First-principles data

## AuIn2Ag2Sb in R-3m
optB88-vdW results
density of states within about 0.2 eV of the Fermi level: 0.354 states/eV per atom

## PtCoO2 in R-3m, under 5 GPa
LDA results
density of states within about 0.2 eV of the Fermi level: 0.157 states/eV per atom
mean Fermi velocity: 6.532 10⁵ m/s

## SrGa3Al4 in P4/mmm
PBEsol results
density of states within about 0.2 eV of the Fermi level: 0.243 states/eV per atom
shear modulus (Hill average): 36.96 GPa
Young's modulus (Hill average): 92.67 GPa
elastic constant C11: 99.91 GPa
elastic constant C12: 34.21 GPa
elastic constant C13: 45.24 GPa

## Y2Zn6Mg in P-3m1
BLYP results
density of states within about 0.2 eV of the Fermi level: 0.711 states/eV per atom

## LaIrRh in Imma
OFR2 results
density of states within about 0.2 eV of the Fermi level: 0.546 states/eV per atom

## CoPt8 in I4/mmm
optB86b-vdW results
density of states within about 0.2 eV of the Fermi level: 1.417 states/eV per atom
spin polarisation near the Fermi level: -32.32 %
largest spin moment on one atom: 2.063 μB

## Sc3AlN in Cmmm
TM results
density of states within about 0.2 eV of the Fermi level: 0.573 states/eV per atom

## TiNbAl in P6_3/mmc, sheared by +3.6% between the [11-20] and [1-100] axes
PBEsol results
density of states within about 0.2 eV of the Fermi level: 0.473 states/eV per atom
energy relative to the unstrained cell: 5.173 meV/atom
shear stress: 2.823 GPa

## BaFe2PAs in I4mm, -0.75% [100] uniaxial strain
MS-PBEl results
density of states within about 0.2 eV of the Fermi level: 0.581 states/eV per atom
energy relative to the unstrained cell: 0.449 meV/atom
uniaxial stress, positive in tension: -1.003 GPa

## MoN in P6_3/mmc, +0.75% [0001] uniaxial strain
PBEsol results
density of states within about 0.2 eV of the Fermi level: 0.378 states/eV per atom
energy relative to the unstrained cell: 1.234 meV/atom
uniaxial stress, positive in tension: 5.381 GPa

## SrCoGa in P4/nmm
HSE06 results
density of states within about 0.2 eV of the Fermi level: 0.200 states/eV per atom

## TiV2Ga4 in I4/mmm
SG4 results
density of states within about 0.2 eV of the Fermi level: 0.395 states/eV per atom

## Ta3Mo in Immm
LDA results
density of states within about 0.2 eV of the Fermi level: 0.933 states/eV per atom
mean Fermi velocity: 4.923 10⁵ m/s

## HfNi2Si2 in I4/mmm, +2% uniaxial strain along [001], other dimensions held
HSE06 results
density of states within about 0.2 eV of the Fermi level: 0.351 states/eV per atom
energy relative to the unstrained cell: 4.828 meV/atom
uniaxial stress, positive in tension: 5.517 GPa

## CoPtSi4 in P4/mmm, under 9 GPa
WC results
density of states within about 0.2 eV of the Fermi level: 0.204 states/eV per atom

## Si4GeC3 in P-43m, ε_biax = -0.8% in the (001) plane
r2SCAN results
density of states within about 0.2 eV of the Fermi level: 0.115 states/eV per atom
energy relative to the unstrained cell: 1.671 meV/atom
mean in-plane stress, positive in tension: -2.659 GPa

## In3SbTe2 in Immm, at 0.5 GPa
vdW-DF2 results
density of states within about 0.2 eV of the Fermi level: 0.398 states/eV per atom

## LuIn2Te2S2 in Cm
HSE06 results
density of states within about 0.2 eV of the Fermi level: 0.259 states/eV per atom

## Pt3In in P63/mmc
LDA results
density of states within about 0.2 eV of the Fermi level: 0.850 states/eV per atom

## NbWS3Se in P3m1
r2SCAN+D3(BJ) results
density of states within about 0.2 eV of the Fermi level: 0.473 states/eV per atom
shear modulus (Hill average): 34.49 GPa
Young's modulus (Hill average): 86.22 GPa
elastic constant C11: 206.8 GPa
elastic constant C12: 59.59 GPa
elastic constant C13: 9.22 GPa

## AgZr6Al in P4/mmm, cell parameters taken from MgZr6Al
WC results
density of states within about 0.2 eV of the Fermi level: 0.970 states/eV per atom

## PtPd in P-6m2
PBEsol results
density of states within about 0.2 eV of the Fermi level: 2.017 states/eV per atom
mean Fermi velocity: 2.781 10⁵ m/s
shear modulus (Hill average): 59.16 GPa
Young's modulus (Hill average): 164.3 GPa
elastic constant C11: 378.2 GPa
elastic constant C12: 214.3 GPa

## Nb4V2CN in P-3m1
HSE06 results
density of states within about 0.2 eV of the Fermi level: 0.427 states/eV per atom
spin polarisation near the Fermi level: 21.46 %
largest spin moment on one atom: 2.215 μB

## Pd2AuZn3 in P4/mmm, under 2.5 GPa
r2SCAN results
density of states within about 0.2 eV of the Fermi level: 0.281 states/eV per atom

## MnCo2Al in Fm-3m, -1.2% biaxial strain in the (111) plane
r2SCAN results
density of states within about 0.2 eV of the Fermi level: 0.524 states/eV per atom
mean Fermi velocity: 1.899 10⁵ m/s
spin polarisation near the Fermi level: 40.73 %
largest spin moment on one atom: 2.874 μB
energy relative to the unstrained cell: 4.901 meV/atom
mean in-plane stress, positive in tension: -5.980 GPa

## TiPd2Zn in P4/mmm
vdW-DF-cx results
density of states within about 0.2 eV of the Fermi level: 0.944 states/eV per atom
mean Fermi velocity: 2.618 10⁵ m/s

## ordered Sn0.5Ge0.2Si0.3 in Imm2, ε_biax = -2.4% in the (100) plane
r2SCAN results
density of states within about 0.2 eV of the Fermi level: 0.094 states/eV per atom
energy relative to the unstrained cell: 11.34 meV/atom
mean in-plane stress, positive in tension: -2.740 GPa

## YCuSn in P4/nmm
WC results
density of states within about 0.2 eV of the Fermi level: 0.328 states/eV per atom

## HfZrB4 in Immm, on the lattice of HfTaB4
r2SCAN+D3(BJ)-ATM+SOC results
density of states within about 0.2 eV of the Fermi level: 0.095 states/eV per atom

## PtCu3 in Cmmm, cell parameters taken from PtPd3
PBEsol results
density of states within about 0.2 eV of the Fermi level: 0.447 states/eV per atom
mean Fermi velocity: 5.813 10⁵ m/s
Drude plasma energy (mean over directions): 5.697 eV
resistivity times mean free path, ρλ (mean over directions): 10.38 10⁻¹⁶ Ω m²

## HfPd2Cu in P4/mmm
TPSS results
density of states within about 0.2 eV of the Fermi level: 0.892 states/eV per atom
mean Fermi velocity: 2.638 10⁵ m/s

## Rh2Sb in Fm-3m
r2SCAN+D3(BJ)-ATM results
density of states within about 0.2 eV of the Fermi level: 0.395 states/eV per atom
mean Fermi velocity: 7.485 10⁵ m/s